Computed values

Task: estimate the r²SCAN result for Ge5SnSe4Te2 [Pmm2].
Answer: density of states within about 0.4 eV of the Fermi level 0.296 states/eV per atom